DFT results

Within DFT (LDA), an atomically thin sheet of GaSe (bilayer, parallel stacking, Se over Se) is found to have an ionization energy of 5.6 eV. An atomically thin sheet of MoTe2 (two monolayers stacked with a 180° twist, tellurium above molybdenum) was studied in DFT (LDA), where its ionization energy equals 5.0 eV. An atomically thin sheet of PtS2 (180°-twisted bilayer, S-on-S stacking) was studied in HSE06@PBE, where its ionization energy equals 6.6 eV. Within PBE+D3(BJ), an atomically thin sheet of WSSe (2L, θ = 0°, S-over-hollow registry) (remark: doubtful) is found to have an ionization energy of 4.2 eV. An atomically thin sheet of MoSSe (two monolayers stacked with a 180° twist, sulfur above molybdenum) was studied in DFT (r2SCAN) (remark: doubtful), where its ionization energy equals 4.6 eV. An atomically thin sheet of PtSe2 was studied in PBE+D3(BJ), where its ionization energy equals 5.6 eV. Within PBE+D3, a sheet of Sb2SeTe2 (two layers, parallel, Te over Se) (remark: doubtful) is found to have an ionization energy of 5.3 eV. Within PBE+D3(BJ), a sheet of PtO2 (two layers, turned 180°, O over a deeper O) is found to have an ionization energy of 7.0 eV.